Bi8PdZnRh2 (I4/mmm)
functional: DFT-r2SCAN
formation energy: -0.1 eV per atom

SnLa2SrO6 (P21/c)
functional: MACE-MPA-0 (machine-learned potential)
formation energy: -2.9 eV per atom

Mn2Ca2P2N (C2/m)
functional: MACE-MPA-0 (machine-learned potential)
formation energy: -1.0 eV per atom

CuZnBa4H12 (Cmmm)
functional: DFT-r2SCAN
formation energy: -0.4 eV per atom

Ga4In3P7 (R3m)
functional: DFT-HSE06
formation energy: -0.4 eV per atom

Fe2NbTi3 (P4/mmm)
functional: DFT-HSE06
remark: doubtful: it includes the strain energy of another functional's geometry
formation energy: 0.0 eV per atom

In3Cu2RhMg3 (P-62m)
functional: DFT-HSE06
remark: doubtful: it includes the strain energy of another functional's geometry
formation energy: -0.2 eV per atom

Sn2SiGe3Se12 (P1)
functional: PBEsol+D3(BJ)
remark: doubtful: it includes the strain energy of another functional's geometry
formation energy: -0.1 eV per atom

GaPt2Y (P63/mmc)
functional: r²SCAN-L
remark: doubtful: it includes the strain energy of another functional's geometry
formation energy: -1.1 eV per atom

ZnBeSiGeAs4 (I-4)
functional: WC
formation energy: -0.2 eV per atom

Sn2GaNiAg2La3 (Amm2)
functional: DFT-PBEsol
formation energy: -0.6 eV per atom

Bi4SnSiO10 (Cm)
functional: AM05
remark: doubtful: it includes the strain energy of another functional's geometry
formation energy: -1.5 eV per atom

PtLa2As2 (P63/mmc)
functional: PET-OMat-S (machine-learned potential)
formation energy: -1.4 eV per atom

Al2NiCoIr2Hf2 (P-4m2)
functional: DFT-r2SCAN
formation energy: -0.9 eV per atom

InSb3STe5 (Cm), isolated sheet, number of layers: 1
functional: r²SCAN+D3(BJ)
formation energy: -0.2 eV per atom

Hg6Cd3ZnS2Te8 (Cm)
functional: DFT-PBEsol
formation energy: -0.3 eV per atom

SnAg4Pd2Mg8Si (C2/m)
functional: DFT-r2SCAN
remark: doubtful: it includes the strain energy of another functional's geometry
formation energy: -0.3 eV per atom

PbCaGeO4 (Fdd2)
functional: SevenNet-0 (machine-learned potential)
formation energy: -2.0 eV per atom

MnSeO4 (Cmcm)
functional: DFT-PBEsol
formation energy: -1.0 eV per atom

CuBSSe (Cc)
functional: DFT (LDA)
remark: doubtful: it includes the strain energy of another functional's geometry
formation energy: -0.3 eV per atom

InZrSb2 (Amm2)
functional: SCAN+rVV10
remark: doubtful: it includes the strain energy of another functional's geometry
formation energy: -0.4 eV per atom

Pd2Co3Fe5 (C2/m)
functional: MACE-MPA-0 (machine-learned potential)
formation energy: 0.0 eV per atom

Sn3Au2 (R-3c)
functional: r²SCAN+D3(BJ)
remark: doubtful: it includes the strain energy of another functional's geometry
formation energy: -0.1 eV per atom

TaNbAgS4 (P3m1)
functional: MACE-MPA-0 (machine-learned potential)
remark: doubtful: it includes the strain energy of another functional's geometry
formation energy: -0.9 eV per atom

InSbTe3 (P2/m)
functional: MACE-MPA-0 (machine-learned potential)
remark: doubtful: it includes the strain energy of another functional's geometry
formation energy: -0.2 eV per atom

Ge3As2P (C2/m), isolated sheet, number of layers: 1
functional: rVV10
formation energy: 0.1 eV per atom

CuAg8 (P-31m)
functional: DFT-PBEsol
formation energy: 0.0 eV per atom

GaPt2Pd4La2 (C2/m)
functional: rMS-RPBEl
remark: doubtful: it includes the strain energy of another functional's geometry
formation energy: -0.9 eV per atom

IrO3 (R-3c)
functional: DFT-HSE06
remark: doubtful: it includes the strain energy of another functional's geometry
formation energy: -0.2 eV per atom

AlNbZrC (P-6m2)
functional: r²SCAN+rVV10
formation energy: -0.7 eV per atom

Sr3CaY2O6 (Cm)
functional: DFT-r2SCAN
formation energy: -3.0 eV per atom

PtNiNa4Se4 (Cm)
functional: DFT-PBEsol
formation energy: -0.7 eV per atom